Simulation summary

CF$_2$(ads) on clean Ni(100), coverage 1.04 per nm², intact by r2SCAN+rVV10 (remark: at best metastable, as a reacted form is lower in r2SCAN+rVV10) -> shortest adsorbate–surface C–Ni distance 1.89 Å, largest adsorption-induced change in C-F bond length 0.047 Å
SiH$_2$CH$_3$ adsorbed on the silicon-terminated (112) face of tetragonal WSi$_2$ already covered with 12.9 oxygen atoms per square nanometer, 1.24 nm² cell by optB88-vdW//rev-vdW-DF2 (remark: the same calculation in rev-vdW-DF2 missed its lab check on clean surfaces; the surface itself rearranges; an adsorbed state may be short-lived; may include a further rebuilding of the surface) -> change in adsorbate binding energy from the clean surface (positive = weakened, negative = strengthened) 0.49 eV